Bi2SSe2 (R3m), sheet, 3 layers / HSE06+D3 / calculated minimum direct band gap 0.855 eV
IrZnGa4 (I4/mcm), neutral H interstitial, 24-atom cell / DFT-LDA / density of states N(E) averaged over approximately E_F ± 0.4 eV 0.371 states/eV per atom
SrPbScBiO6 (R3, rhombohedral) / GGA-PBEsol / volume per atom 14 Å³ per atom
NbV2C (Cmcm, orthorhombic), Mo at the vanadium position (Mo_V), 1 out of 12 / r2SCAN meta-GGA / cell length a 3.094 Å / lattice parameter b 8.912 Å / lattice parameter c 6.949 Å / average of the 5 shortest interatomic distances from the doping site 2.345 Å / change in average atomic volume 1.130 %
La3Co2Ga3 (C2/m, monoclinic), (010) surface plane, 10.9 Å thick / GGA-PBEsol / density of states N(E) averaged over approximately E_F ± 0.2 eV 0.766 states/eV per atom
Si2Te, neutral antisite Si on the Te sublattice (SiTe) in a sheet, supercell size: 24 atoms / r2SCAN meta-GGA (remark: doubtful) / E_vac − E_F 4.2 eV
BaZn2AlSn (I4mm, tetragonal), (100) surface plane, 4.6 Å thick / rMS-RPBEl / E_vac − E_F 3.2 eV
LaRuPdSi2 (I-4m2), (100) surface, 10.3 Å film / r2SCAN meta-GGA / mean NN distance 2.504 Å / slab thickness d between the centres of the outermost atoms 8.813 Å / shortest interatomic distance 2.314 Å
Sc3PtZn3Si2 (P31m, trigonal), neutral Sc vacancy (VSc), supercell size: 27 atoms / GGA-PBEsol / density of states N(E) averaged over approximately E_F ± 0.4 eV 0.450 states/eV per atom
A15 V3Au, As at the vanadium position (As_V), 1 out of 24 / r2SCAN meta-GGA / substitution energy 0.1 eV
full-Heusler Co2MnGa, Cu at the Mn position (CuMn), 1 out of 8 / GGA-PBEsol / substitution energy 0.9 eV
BeZn2Te3 (Imm2, orthorhombic), (100) surface plane, 10.4 Å thick / GGA-PBEsol / calculated VBM–CBM gap 1.7 eV